First-principles data

| formula | symmetry | case | functional | remark | shortest bond length from Au to its first coordination sphere [angstrom] | largest Au–ligand distance in the first coordination shell [angstrom] |
|---|---|---|---|---|---|---|
| Mo4Au3O12 | Im-3 | +2% biaxial strain in the (001) plane | DFT (r2SCAN) | doubtful | 2.322 | 2.379 |
| Sn₄Au₂PdCo | C2/m | - | DFT (r2SCAN) | - | 2.671 | 2.930 |